{"compound": "FeO₆SbSr₂", "space_group": "#2", "method": "hybrid DFT (HSE06)", "sizes of the largest moments within atomic spheres (Fe) [μB]": 4.05}
{"compound": "F₆NaSrV", "space_group": "#149", "method": "hybrid DFT (HSE06)", "sizes of the largest moments within atomic spheres (V) [μB]": 1.55}